DFT results

With PBEsol, we obtain for tetragonal Sr4Ba5 in I4/mmm a lowest optical phonon at the zone centre (negative if imaginary) of 23.02 cm⁻¹.
Calculations on monoclinic Ag2Sr2Ge in C2/c with PET-OMat-S (machine-learned potential) yield a lowest optical phonon at the zone centre (negative if imaginary) of 57.91 cm⁻¹.
Calculations on half-Heusler IrTaGe with PBEsol yield a lowest optical phonon at the zone centre (negative if imaginary) of 180.8 cm⁻¹.
Calculations on trigonal RhLiRb2H6 in P-3m1 with PBEsol yield a lowest optical phonon at the zone centre (negative if imaginary) of 58.62 cm⁻¹.
Calculations on Ni2B in Fm-3m with PBEsol yield a lowest optical phonon at the zone centre (negative if imaginary) of 323.0 cm⁻¹.
Calculations on rhombohedral Ga5N2PAs2 in R3m with r2SCAN yield a lowest optical phonon at the zone centre (negative if imaginary) of 49.89 cm⁻¹.
Calculations on monoclinic AlKS2 in C2/c with SevenNet-l3i5 (machine-learned potential) yield a lowest optical phonon at the zone centre (negative if imaginary) of 30.92 cm⁻¹.
Calculations on tetragonal SnRh2Ti in I4/mmm with PET-MAD-S 1.6 (machine-learned potential) yield a lowest optical phonon at the zone centre (negative if imaginary) of 108.2 cm⁻¹.
With EAM (force field), we obtain for TiW4 in I4/m a lowest optical phonon at the zone centre (negative if imaginary) of 127.4 cm⁻¹.
Calculations on LaYCrN4 in P21/m with MACE-MPA-0 (machine-learned potential) yield a lowest optical phonon at the zone centre (negative if imaginary) of 35.73 cm⁻¹.
Calculations on monoclinic yttrium disulfide in P21/c with PBEsol yield a lowest optical phonon at the zone centre (negative if imaginary) of 90.64 cm⁻¹.
Calculations on monoclinic Ag7Au3 in C2/m with PBEsol yield a lowest optical phonon at the zone centre (negative if imaginary) of 56.98 cm⁻¹.